Computed values

| crystal | symmetry | case | theory | remark | result |
|---|---|---|---|---|---|
| Sc3TiIr4 | P4/mmm | - | r²SCAN | - | density of states within about 0.2 eV of the Fermi level 0.424 states/eV per atom |
| LaScPt2O8 | P-1 | - | r²SCAN | - | mean distance from Sc to its 8 nearest neighbours 2.479 Å |
| Ra2CaSeO6 | Fm-3m | (110) facet, 8.8 Å thick film | GGA-PBEsol | - | electron affinity 3.46 eV |
| Cu8Ge | I4/mmm | (110) facet, 10.7 Å thick film | r²SCAN | - | density of states within about 0.2 eV of the Fermi level 0.315 states/eV per atom |
| Sr2AsI | - | thin (11-20)-oriented layer, approximately 9 Å thick, indexed in the ordered unit cell, with Sb on the outermost As sites | GGA-PBEsol | - | electron affinity 2.71 eV |
| AuSb2S2 | - | 2D form | HSE | - | theoretical gap between filled and empty levels 0.000 eV |
| dilithium oxide (Li2O) | Fm-3m | (110) facet, 4.9 Å thick film | SCAN | doubtful: it includes the strain energy of another functional's geometry | surface energy 1.15 J/m2 |
| IrGe | Pnma | (100) facet, 5.6 Å thick film | r²SCAN | - | mean distance to the nearest neighbour 2.420 Å; distance between the film's outermost nuclei 4.806 Å; shortest distance between two atoms 2.414 Å |